Calculated properties

We ran DFT-r2SCAN on rhombohedral Sr2PtPd3 [R-3m] (+0.8% biaxial strain in the (10-10) plane) and found that its average volume per atom is 20.3 Å3/atom.
We ran r²SCAN+D3(BJ)-ATM on trigonal LiIrS2 [P-3m1] and found that its average volume per atom is 15.6 Å3/atom.
We ran DFT-HSE06 on Ta2AlC MAX phase [P63/mmc] (-3% biaxial strain in the (11-20) plane) and found that its average volume per atom is 13.7 Å3/atom.
We ran DFT-r2SCAN on Sc2Si [P63/mmc] and found that its average volume per atom is 19.0 Å3/atom.